Calculations on F in the Σ5 (001) twist grain boundary of FCC Cu (substituting on the most open Cu site, one solute atom per 0.64 nm²) with r²SCAN (remark: this method missed its lab check) yield an energy change on moving the solute from a substitutional site in bulk Cu to the segregation site of -0.36 eV.